DFT results

Crystal & Space group & System & experimental value & Functional & Ionization potential [eV] \\
\hline
LiBaBi & P-62m & (10-10) face, 21.8-Å-thick slab & - & DFT-PBE & 2.6 \\
InGa2P3 & Cmc21 & (110) face, 3.9-Å-thick slab & - & DFT-PBEsol & 5.7 \\
SiH & P-3m1 & sheet, 5 layers & - & rev-vdW-DF2 & 5.3 \\
beta-gallium nitride & - & (110) face, 6.4-Å-thick slab & GaN (P63mc): ionisation energy 7.5 eV (p-type; sum of electron affinity and band gap) & HSE06@PBE & 6.6 \\
titanium dioxide(B) & C2/m & (100) face, 17.3-Å-thick slab & TiO2 (phase not stated): ionisation energy 7.3 eV & revPBE & 7.3 \\
MoTe4Br & - & atomically thin sheet & - & DFT-PBEsol & 5.1 \\
monoclinic gallium oxide & - & (100) face, 6.1-Å-thick slab & - & HSE06@PBE & 8.4 \\
CdPbSTe & R3m & (11-20) face, 8.4-Å-thick slab & - & DFT (LDA) & 5.1 \\
TiSiO4 & Pmn21 & (100) surface, 8.5 Å film & - & DFT-PBE & 6.2 \\
rock-salt CdS & Fm-3m & (001) surface, 10.8 Å film & CdS (P63mc): ionisation energy 7.21 eV & LAK & 5.5 \\
GeSiO4 & I41md & (110) surface, 6.5 Å film & - & DFT (LDA) & 8.8 \\
ordered CdS0.5Se0.5 & Pmc21 & (010) face, 14.6-Å-thick slab & - & DFT-PBEsol & 5.7 \\